compound  space group  method  result
K₆OSe₂  P3̄m1  r2SCAN+rVV10  electron DOS mass mde 0.35 m0; electron effective density of states (Nc) at 300 K 5.1e+18 cm⁻³; energy of the next conduction band above the lowest one 2.29 eV; hole effective mass mh* 9.3 m0; density-of-states mass md* for holes 9.4 m0; NV (300 K) 7.2e+20 cm⁻³
potassium radium bismuth oxide (KRa₂BiO₅)  Immm  r²SCAN  electron DOS mass mde 0.59 m0; electron effective density of states (Nc) at 300 K 1.1e+19 cm⁻³; energy of the next conduction band above the lowest one 2.26 eV; hole effective mass mh* 3.3 m0; density-of-states mass md* for holes 6.2 m0; NV (300 K) 3.9e+20 cm⁻³
Ni2(O3)(SO4)  Pmn21  r2SCAN+U  electron DOS mass mde 5.6 m0; electron effective density of states (Nc) at 300 K 3.3e+20 cm⁻³; ΔE to next CB (same spin) 0.03 eV; hole effective mass mh* 6.7 m0; density-of-states mass md* for holes 11 m0; NV (300 K) 8.9e+20 cm⁻³
CoAl₂TeO₈  Cmmm  r2SCAN+U  electron DOS mass mde 3.3 m0; electron effective density of states (Nc) at 300 K 1.5e+20 cm⁻³; ΔE to next CB (same spin) 0.52 eV; hole effective mass mh* 1.6 m0; density-of-states mass md* for holes 1.5 m0; NV (300 K) 4.8e+19 cm⁻³